With SevenNet-l3i5 (machine-learned potential), we obtain for F<sub>O</sub> (next to 2 Sn and 2 Zn) in Zn<sub>4</sub>HfSnO<sub>8</sub> (No. 10) (1/16 substitution) a substitution energy E<sub>sub</sub> of 0.10 eV.
Calculations on Sc substituting for Zr (site 1 of 2) in Zr4C2SbS (P-6m2) (1 in 16) with r2SCAN+rVV10+SOC yield a substitution energy E<sub>sub</sub> of -0.11 eV.